Within GGA-PBEsol, Ga_Si in Si-III (1 in 64) (remark: doubtful) is found to have a net spin magnetic moment per cell of 0.158 Bohr magnetons and a largest local spin magnetic moment μ_spin of 0.014 Bohr magnetons. Within GGA-PBEsol, Ge_Bi (site 1 of 3) in Bi3InSe6 in Cm (1 in 9) (remark: doubtful: the moment doesn't fit the electron count, so bands are partly filled on this k-mesh) is found to have a net spin magnetic moment per cell of 0.556 Bohr magnetons and a largest local spin magnetic moment μ_spin of 0.097 Bohr magnetons. Within r²SCAN, Cl_S (site 3 of 3) in MgLa3AlS7 in P6_3 (1 in 14) (remark: doubtful) is found to have a net spin magnetic moment per cell of 0.329 Bohr magnetons and a largest local spin magnetic moment μ_spin of 0.033 Bohr magnetons. Neutral Ga_i in ScGa3Al2N6 in R3 (48-atom cell) was studied in LDA (remark: doubtful), where its net spin magnetic moment per cell equals 0.471 Bohr magnetons and its largest local spin magnetic moment μ_spin equals 0.195 Bohr magnetons. Within GGA-PBEsol, Sr substituting for Cs in CsRbTl2I4 in P2/m (1 in 4) (remark: doubtful) is found to have a net spin magnetic moment per cell of 0.497 Bohr magnetons and a largest local spin magnetic moment μ_spin of 0.081 Bohr magnetons. Neutral V_In (site 5 of 5) in ordered In0.625Ga0.375Te0.5Se0.5 in Cm (48-atom cell) was studied in HSE06+D3(BJ) (remark: doubtful), where its net spin magnetic moment per cell equals 1 Bohr magnetons. Within DSH, neutral V_Ra in RaSr2S3 in P-3m1 (24-atom cell) (remark: doubtful) is found to have a net spin magnetic moment per cell of 2 Bohr magnetons. Within GGA-PBEsol, Cr_B in cubic BAs in F-43m (1 in 27) is found to have a net spin magnetic moment per cell of 3 Bohr magnetons and a largest local spin magnetic moment μ_spin of 2.469 Bohr magnetons. Mg_Ag in AgC4N3 in Cm (1 in 4) was studied in OFR2 (remark: doubtful), where its net spin magnetic moment per cell equals 0.333 Bohr magnetons and its largest local spin magnetic moment μ_spin equals 0.041 Bohr magnetons. Cl_O (site 3 of 3) in NaFeSe2O8 in C2/m (1 in 24) was studied in HLE16, where its net spin magnetic moment per cell equals 14 Bohr magnetons and its largest local spin magnetic moment μ_spin equals 3.951 Bohr magnetons. A neutral F vacancy (site 1 of 6) in a sheet of CaSb2F12 (30-atom cell) was studied in r²SCAN, where its net spin magnetic moment per cell equals 1 Bohr magnetons and its largest local spin magnetic moment μ_spin equals 0.297 Bohr magnetons. Within r2SCAN+rVV10, Au_Zn in Ag2ZnSiO4 in Pc (1 in 4) is found to have a net spin magnetic moment per cell of 0.996 Bohr magnetons and a largest local spin magnetic moment μ_spin of 0.244 Bohr magnetons. Neutral Cs_i in CsK2CoO2 in I4/mmm (30-atom cell) was studied in GGA-PBEsol, where its net spin magnetic moment per cell equals 9 Bohr magnetons and its largest local spin magnetic moment μ_spin equals 1.589 Bohr magnetons. Neutral V_Cd (site 4 of 5) in Cd5HgS4Se2 in P3m1 (36-atom cell) was studied in r2SCAN+D4 (remark: doubtful: the moment doesn't fit the electron count, so bands are partly filled on this k-mesh), where its net spin magnetic moment per cell equals 1.556 Bohr magnetons and its largest local spin magnetic moment μ_spin equals 0.258 Bohr magnetons. Within optB88-vdW, neutral B_i in BaBAsO5 in P3_121 (24-atom cell) is found to have a net spin magnetic moment per cell of 1 Bohr magnetons and a largest local spin magnetic moment μ_spin of 0.270 Bohr magnetons. Within r2SCAN+rVV10, La_Mo in layered hexagonal MgMoN2 (1 in 8) (remark: doubtful) is found to have a net spin magnetic moment per cell of 0.920 Bohr magnetons. P_Se (site 1 of 2) in ordered PbS0.625Se0.375 in P2/m (1 in 6) was studied in AM05 (remark: doubtful), where its net spin magnetic moment per cell equals 0.130 Bohr magnetons and its largest local spin magnetic moment μ_spin equals 0.019 Bohr magnetons. Within r²SCAN, Pb_Y (site 2 of 4) in Ba3Y4O9 in R3 (1 in 8) (remark: doubtful) is found to have a net spin magnetic moment per cell of 1 Bohr magnetons. Te_Ni in CdI2-type NiO2 (1 in 9) was studied in r2SCAN+D3(BJ), where its net spin magnetic moment per cell equals 2 Bohr magnetons and its largest local spin magnetic moment μ_spin equals 0.346 Bohr magnetons. Ir_Mo (site 1 of 2) in β′-MoO3 (1 in 8) was studied in vdW-DF2 (remark: doubtful: the moment doesn't fit the electron count, so bands are partly filled on this k-mesh), where its net spin magnetic moment per cell equals 2.778 Bohr magnetons and its largest local spin magnetic moment μ_spin equals 1.093 Bohr magnetons. Bi_Si in KYSiS4 in P2_1 (1 in 4) was studied in LDA, where its net spin magnetic moment per cell equals 0.996 Bohr magnetons and its largest local spin magnetic moment μ_spin equals 0.199 Bohr magnetons. Within B3LYP, Pb substituting for Ga in In2GaAlAs4 in I-42m (1 in 5) (remark: doubtful) is found to have a net spin magnetic moment per cell of 1 Bohr magnetons. Within r2SCAN+rVV10, Sn_Sc in ScF3 in Pm-3m (1 in 8) is found to have a net spin magnetic moment per cell of 1 Bohr magnetons and a largest local spin magnetic moment μ_spin of 0.281 Bohr magnetons. Within r²SCAN, Pb substituting for Ru in RuTlF6 in R-3 (1 in 4) is found to have a net spin magnetic moment per cell of 8 Bohr magnetons and a largest local spin magnetic moment μ_spin of 1.784 Bohr magnetons. Within GGA-PBEsol, As substituting for Se (site 3 of 4) in MgZn2SSe2 in Cm (1 in 8) (remark: doubtful: it relaxed to a cell whose proportions differ from the given one's by over 8%) is found to have a net spin magnetic moment per cell of 0.556 Bohr magnetons and a largest local spin magnetic moment μ_spin of 0.148 Bohr magnetons. Ir_Ag in AgCu2PS4 in Pmn2_1 (1 in 4) was studied in MS2, where its net spin magnetic moment per cell equals 2 Bohr magnetons and its largest local spin magnetic moment μ_spin equals 0.902 Bohr magnetons. Within r²SCAN, Si_Al in orthorhombic GdAlO3 (1 in 8) is found to have a net spin magnetic moment per cell of 55 Bohr magnetons and a largest local spin magnetic moment μ_spin of 6.646 Bohr magnetons. Hg_Na in NaNbO3 in R3c (1 in 8) was studied in r²SCAN, where its net spin magnetic moment per cell equals 1 Bohr magnetons and its largest local spin magnetic moment μ_spin equals 0.266 Bohr magnetons. Ga_Cd (site 3 of 4) in Cd4Zn2SeTe5 in P1 (1 in 8) was studied in r2SCAN+rVV10 (remark: doubtful: the moment doesn't fit the electron count, so bands are partly filled on this k-mesh), where its net spin magnetic moment per cell equals 0.667 Bohr magnetons and its largest local spin magnetic moment μ_spin equals 0.162 Bohr magnetons. Within M06-SX, Bi_Si in InSiTe3 in P-31m (8.33% Bi) is found to have a net spin magnetic moment per cell of 1 Bohr magnetons and a largest local spin magnetic moment μ_spin of 0.127 Bohr magnetons. A neutral In vacancy in YSc2InN4 in Cmmm (32-atom cell) was studied in r2SCAN+rVV10, where its net spin magnetic moment per cell equals 3 Bohr magnetons and its largest local spin magnetic moment μ_spin equals 0.410 Bohr magnetons. Neutral In_i in InCdTiCl6 in P312 (27-atom cell) was studied in r²SCAN, where its net spin magnetic moment per cell equals 4 Bohr magnetons and its largest local spin magnetic moment μ_spin equals 1.168 Bohr magnetons.